We ran HISS on Fe on Ga's site next to interstitial H in β-Ga2O3 (space group C2/m) (on the Ga site with 6 O neighbours at a mean 2.00 Å, net spin 5 μB at charge +1 and 4 μB at charge 0, in a metastable form at charge +1) (remark: such values missed their lab check) and found that its vertical emission energy if radiative (electron capture at charge +1) is 0.94 eV and its vertical photoionization energy (electron release from charge 0) is 3.13 eV.
When Si on Ga's site next to interstitial H in wurtzite GaN (space group P63mc) (net spin 1 μB at charge +1 and 0 μB at charge 0) is calculated with HSE06 hybrid DFT (remark: one charge is never the lowest (negative U); the pair isn't bound at some charges; such energies were too low in their lab check), the vertical emission energy if radiative (electron capture at charge +1) is 0.63 eV, the vertical photoionization energy (electron release from charge 0) is 2.99 eV, the vertical emission energy if radiative (hole capture at charge 0) is 0.22 eV and the vertical photoionization energy (hole release from charge +1) is 2.59 eV.
When the Va_N–H_i pair in β-silicon nitride (on the N site with 3 Si neighbours at a mean 1.74 Å, net spin 0 μB at charge 0 and 1 μB at charge -1, in a metastable form at charge 0) is calculated with HISS (remark: one charge is never the lowest (negative U); such values missed their lab check), the vertical emission energy if radiative (electron capture at charge 0) is 0.60 eV, the vertical photoionization energy (electron release from charge -1) is 3.67 eV, the vertical emission energy if radiative (hole capture at charge -1) is 2.95 eV and the vertical photoionization energy (hole release from charge 0) is 6.02 eV.
When C_O in baddeleyite (zirconia) (on the O site with 4 Zr neighbours at a mean 2.21 Å, net spin 1 μB at charge +1 and 0 μB at charge 0, in a metastable form at charge +1) is calculated with HISS (remark: one charge is never the lowest (negative U); the host also self-traps holes; such values missed their lab check), the vertical emission energy if radiative (hole capture at charge 0) is 2.29 eV and the vertical photoionization energy (hole release from charge +1) is 4.75 eV.
When the Ti_Hf–Va_O pair in m-hafnium oxide (on the O site with 3 Hf neighbours at a mean 2.08 Å, net spin 1 μB at charge +1 and 2 μB at charge 0) is calculated with HISS (remark: the host also self-traps holes; such values missed their lab check), the vertical emission energy if radiative (hole capture at charge 0) is 3.55 eV and the vertical photoionization energy (hole release from charge +1) is 5.95 eV.
When the Sb_Si–Si_i pair in diamond cubic silicon (space group No. 227) (net spin 1 μB at charge 0 and 0 μB at charge -1) is calculated with HSE06 hybrid DFT (remark: it has rearranged away from the named sites; such energies were too low in their lab check), the vertical emission energy if radiative (electron capture at charge 0) is 0.27 eV, the vertical photoionization energy (electron release from charge -1) is 0.35 eV, the vertical emission energy if radiative (hole capture at charge -1) is 0.79 eV and the vertical photoionization energy (hole release from charge 0) is 0.87 eV.
When the P_Si–Sn_Si pair in alpha-quartz silica (net spin 1 μB at charge 0 and 0 μB at charge -1, in a metastable form at charge 0) is calculated with HSE06 hybrid DFT (remark: such energies were too low in their lab check), the vertical emission energy if radiative (electron capture at charge 0) is 0.96 eV, the vertical photoionization energy (electron release from charge -1) is 4.40 eV, the vertical emission energy if radiative (hole capture at charge -1) is 3.42 eV and the vertical photoionization energy (hole release from charge 0) is 6.86 eV.
We ran DD-r²SCAN on Ir_Sn in rutile tin dioxide (net spin 2 μB at charge +1 and 1 μB at charge 0) (remark: such values missed their lab check) and found that its vertical emission energy if radiative (electron capture at charge +1) is 1.08 eV, its vertical photoionization energy (electron release from charge 0) is 2.51 eV, its vertical emission energy if radiative (hole capture at charge 0) is 1.47 eV and its vertical photoionization energy (hole release from charge +1) is 2.91 eV.